## CsSnCl3 (cesium tin chloride) (Pnma)
DFT-HSE06 results
electron effective mass: 0.86 m_e

## ordered AuAl0.5Ga0.5S2 (I-4)
EV93 results
electron effective mass: 0.17 m_e

## ordered Zn0.75Hg0.25S0.75Se0.25 (Amm2)
MS0 results
electron effective mass: 0.14 m_e

## ordered Sn0.5Ge0.5S0.5Se0.5 (Pmn21)
r2SCAN+rVV10 results
remark: doubtful
electron effective mass: 0.25 m_e

## Ba2AlO3Br (P4/nmm)
DFT-r2SCAN results
electron effective mass: 0.70 m_e

## ordered Sn0.5Ge0.1Si0.4 (Imm2)
DFT-PBEsol results
remark: doubtful: the gap is so narrow that the bands may be inverted
electron effective mass: 0.12 m_e

## MgBeSi2As4 (I-4)
DFT-PBEsol results
electron effective mass: 0.44 m_e

## ordered Mg0.25Cd0.75S0.5Se0.5 (R3m)
r2SCAN+SOC results
electron effective mass: 0.23 m_e